Task: estimate the the Wannier-Mott model (on r2SCAN's masses and permittivity) result for rhombohedral Ca₂PI (R3̄m).
Answer: exciton binding energy in the hydrogenic Wannier model 0.154 eV and Wannier-Mott exciton radius 8.6 angstrom